{"formula": "Ca5 O1 Se4", "sg": "I4/mmm", "xc": "PBEsol", "conduction-band effective mass [m0]": 0.44}
{"formula": "H4 Mg3 O5", "sg": "P-3m1", "case": "uniaxial strain ε = +2% along [1-100]", "xc": "PBEsol+D3", "conduction-band effective mass [m0]": 0.42}
{"formula": "NaI", "sg": "Fm-3m", "case": "-3% uniaxial strain along [111]", "xc": "PBE", "conduction-band effective mass [m0]": 0.26}
{"formula": "WMoSe3Te", "case": "sheet, +0.75% uniaxial strain in its plane, at right angles to a shortest lattice vector", "xc": "PBE", "conduction-band effective mass [m0]": 0.48}
{"formula": "cubic CsPbF3", "sg": "Pm-3m", "xc": "PW91", "conduction-band effective mass [m0]": 0.45}
{"formula": "Nb1 O10 Ta1 V2", "sg": "Pm", "case": "[010], [100] shear strain component = +1.12%", "xc": "PW91", "remark": "doubtful", "conduction-band effective mass [m0]": 1.43}
{"formula": "beta-NaFeO2-type MgSiN2", "case": "biaxially strained by -3% in the (100) plane, cell otherwise fixed", "xc": "PBE", "conduction-band effective mass [m0]": 0.38}
{"formula": "Br1 Cl4 Li5", "sg": "I4/mmm", "case": "8 GPa", "xc": "r2SCAN+rVV10", "conduction-band effective mass [m0]": 0.43}
{"formula": "Mg4 O5 Zn1", "sg": "R-3m", "case": "biaxially strained by +3% in the (10-10) plane, cell otherwise fixed", "xc": "PBE", "conduction-band effective mass [m0]": 0.32}
{"formula": "CuAu-ordered AlInAs2", "case": "biaxial ε∥ = -1.2%, (001) plane", "xc": "PBEsol", "conduction-band effective mass [m0]": 0.05}
{"formula": "Al2 Ge1 O7 Si1", "sg": "Cm", "xc": "optB88-vdW", "conduction-band effective mass [m0]": 0.46}
{"formula": "Bi1 Ca6 Na2 O12 Sb1", "sg": "R-3", "xc": "PBE", "conduction-band effective mass [m0]": 0.58}
{"formula": "Sc3InN4", "sg": "Cmmm", "case": "+2.4% biaxial strain in the (001) plane", "xc": "WC", "conduction-band effective mass [m0]": 0.28}
{"formula": "Cd1 Mg1 O4 Zn2", "sg": "Cm", "case": "biaxial ε∥ = -2%, (001) plane", "xc": "PBE+D4", "conduction-band effective mass [m0]": 0.16}
{"formula": "Ga1 N5 Sc4", "sg": "R-3m", "xc": "PBE", "conduction-band effective mass [m0]": 0.31}
{"formula": "w-BN", "sg": "P63mc", "case": "+3% uniaxial strain along [0001], other dimensions held", "xc": "LDA", "conduction-band effective mass [m0]": 0.42}
{"formula": "O7 Ta1 Y3", "sg": "C2221", "case": "biaxially strained by +3% in the (001) plane, cell otherwise fixed", "xc": "PBEsol", "conduction-band effective mass [m0]": 1.11}
{"formula": "S3 Se1 Sn2", "sg": "Imm2", "case": "uniaxial strain ε = +2.4% along [100]", "xc": "PBEsol", "conduction-band effective mass [m0]": 0.38}
{"formula": "Hf1 Li2 O6 W1", "sg": "R3", "case": "using the Li2TiWO6 cell parameters", "xc": "mBJ", "remark": "doubtful", "conduction-band effective mass [m0]": 2.10}
{"formula": "Cu2 In1 O4 Sc1", "sg": "P-3m1", "xc": "WC", "conduction-band effective mass [m0]": 0.47}
{"formula": "Mg3 S1 Se2", "sg": "Cmc21", "case": "biaxial ε∥ = +1%, (010) plane", "xc": "PBEsol", "conduction-band effective mass [m0]": 0.21}
{"formula": "ZrTi3O8", "sg": "C222", "case": "+1.5% uniaxial strain along [010], other dimensions held", "xc": "rev-vdW-DF2", "conduction-band effective mass [m0]": 0.69}
{"formula": "orthorhombic SrZrO3", "sg": "Pnma", "case": "under uniaxial strain of +1.5% in the [010] direction, other dimensions fixed", "xc": "rev-vdW-DF2", "conduction-band effective mass [m0]": 0.63}
{"formula": "In1 N4 Sc2 Y1", "sg": "P2/m", "case": "biaxial ε∥ = +1.2%, (001) plane", "xc": "r2SCAN", "conduction-band effective mass [m0]": 0.34}
{"formula": "BaSrTi2O6", "sg": "Fm-3m", "case": "+1% biaxial strain in the (001) plane", "xc": "PBEsol", "conduction-band effective mass [m0]": 0.57}
{"formula": "In4AlGaSe3S3", "sg": "Cm", "case": "-2% biaxial strain in the (001) plane", "xc": "PBE+D3(BJ)", "conduction-band effective mass [m0]": 0.26}
{"formula": "LaAlSe3", "sg": "R-3c", "xc": "PBEsol", "conduction-band effective mass [m0]": 0.69}
{"formula": "Mo1 O6 W1", "sg": "I4/mmm", "case": "7.5 GPa", "xc": "PBEsol", "remark": "doubtful: the gap is so narrow that the bands may be inverted", "conduction-band effective mass [m0]": 0.21}
{"formula": "B3 AlP", "case": "biaxial ε∥ = +0.8%, (001) plane", "xc": "r2SCAN", "conduction-band effective mass [m0]": 0.33}
{"formula": "cubic perovskite BaTiO3", "case": "[001], [110] shear strain component = +1.8%", "expt.": "unstrained BaTiO3 (P4mm): electron mass = 6.5 m_e", "xc": "PBE", "remark": "doubtful: the result may have an error that comes from the set-up or the analysis", "conduction-band effective mass [m0]": 0.61}
{"formula": "In1 Na1 O2", "sg": "R-3m", "case": "biaxial ε∥ = +2.4%, (0001) plane", "xc": "PBE", "conduction-band effective mass [m0]": 0.25}
{"formula": "Li2 O6 W1 Zr1", "sg": "P4/m", "xc": "r2SCAN+rVV10", "remark": "doubtful", "conduction-band effective mass [m0]": 0.69}